Calculated properties

HISS run on VTa4HfC6 in P-3m1 finished: N(E) within ~0.4 eV of EF = 0.266 states/eV per atom
r²SCAN+SOC run on monoclinic BaHfSb2 in #12 finished: N(E) within ~0.4 eV of EF = 0.206 states/eV per atom
rVV10 run on rhombohedral ordered Sr1.75Ca0.25P in #160 finished: N(E) within ~0.4 eV of EF = 0.560 states/eV per atom, Voigt–Reuss–Hill shear modulus = 8.65 GPa, Young's modulus E in the Hill approximation = 22.31 GPa, highest zone-center phonon frequency of the computed cell = 260.0 cm⁻¹, mixing energy relative to Sr2P and Ca2P in the R-3m structure = 1.417 meV/atom, νH = 0.290
r²SCAN-L run on orthorhombic Ta3TiCo2 in #42 finished: N(E) within ~0.4 eV of EF = 1.055 states/eV per atom